## NbVGe2Sb2 in P4mm, Zr substituting for Nb, 1 in 4
PBEsol results
density of electronic states g(E) within roughly 0.4 eV on either side of the Fermi level: 0.370 states/eV per atom

## BiCdS2Cl in C2/m
HSE06 results
shortest interatomic contact: 2.583 Å